At the ωB97M-V//ωB97X-D3(BJ) level, gaseous NiCp2 (remark: the singlet is spin-contaminated, so the true gap may be twice this) shows an E(singlet) − E(triplet) of 43.0 kJ/mol.
According to r2SCAN-D4//ωB97X-D3(BJ), gaseous Mo(SiH3O)(OH)F2 (remark: the singlet is spin-contaminated, so the true gap may be twice this) has an E(singlet) − E(triplet) of 39.6 kJ/mol.
According to ωB97M-V//PBE0-D3(BJ), gaseous [W(OMe)5]2 (remark: a ground state's spin is unsure) has an E$_{S}$ − E$_{T}$ of 0.8 kJ/mol.
At the PW6B95-D3(BJ)//ωB97X-D3(BJ) level, gaseous WCl4 (remark: the singlet is spin-contaminated, so the true gap may be twice this; strong spin-orbit coupling is left out) shows an E(singlet) − E(triplet) of 30.3 kJ/mol.
According to ωB97M-V//ωB97X-D3(BJ), gaseous Co(SiH3)(CO)2 (remark: a ground state's spin is unsure) has an E(singlet) − E(triplet) of 32.1 kJ/mol.
At the ωB97M-V//ωB97X-D3(BJ) level, gaseous Mo(CH3N(CH3)NH)Cl3 (remark: the singlet is spin-contaminated, so the true gap may be twice this) shows an E(singlet) − E(triplet) of 34.1 kJ/mol.
At the r2SCAN-D4//ωB97X-D3(BJ) level, gaseous MoHBr3 (remark: the singlet is spin-contaminated, so the true gap may be twice this) shows an E(singlet) − E(triplet) of 42.3 kJ/mol.
According to PBE0-D3(BJ), gaseous Co(acac)(C4H6) (C4H6: butadiene, acac: acetylacetonato) (remark: a ground state's spin is unsure) has an E$_{S}$ − E$_{T}$ of 52.2 kJ/mol.
At the ωB97M-V//ωB97X-D3(BJ) level, gaseous Ir(SiH3)Cl2 (remark: the singlet is spin-contaminated, so the true gap may be twice this; strong spin-orbit coupling is left out) shows an E(singlet) − E(triplet) of 23.1 kJ/mol.
According to PBE0-D3(BJ)//ωB97X-D3(BJ), gaseous MoF4 (remark: the singlet is spin-contaminated, so the true gap may be twice this) has an E(singlet) − E(triplet) of 41.0 kJ/mol.
At the ωB97M-V//ωB97X-D3(BJ) level, gaseous NiO(CO)3 (remark: the singlet is spin-contaminated, so the true gap may be twice this; a species has a lower, rearranged form) shows an E(singlet) − E(triplet) of 33.1 kJ/mol.
At the ωB97M(2)//PBE0-D3(BJ) level, gaseous Ru(acac)2 (acac: acetylacetonato) shows an E$_{S}$ − E$_{T}$ of 48.7 kJ/mol.
At the PW6B95-D3(BJ)//ωB97X-D3(BJ) level, gaseous Co(CH3O)(CO)2 (remark: the singlet is spin-contaminated, so the true gap may be twice this) shows an E(singlet) − E(triplet) of 31.1 kJ/mol.
According to PW6B95-D3(BJ)//ωB97X-D3(BJ), gaseous CoOCp(CO) (remark: the singlet is spin-contaminated, so the true gap may be twice this; a species has a lower, rearranged form) has an E(singlet) − E(triplet) of 25.4 kJ/mol.
At the r2SCAN-D4//ωB97X-V level, gaseous Ru(PhEt) (PhEt: ethylbenzene) (remark: the singlet is spin-contaminated, so the true gap may be twice this) shows an E(singlet) − E(triplet) of 36.8 kJ/mol.
According to ωB97M(2)//PBE0-D3(BJ), gaseous Pd(EtCp)2 (remark: a ground state's spin is unsure) has an E$_{S}$ − E$_{T}$ of -15.7 kJ/mol.